MeCHO adsorbed on W(110), with half a layer of O in threefold hollows (2×1), coverage 0.88 per nm², intact
functional: r2SCAN+rVV10
length of the shortest adsorbate-to-surface C-W bond: 2.25 angstrom
length of the shortest adsorbate-to-surface O-W bond: 2.08 angstrom
maximum adsorption-induced C–O bond length change: 0.267 angstrom
maximum adsorption-induced C–H bond length change: -0.020 angstrom
largest-magnitude change in C-C bond length on adsorption (signed): 0.017 angstrom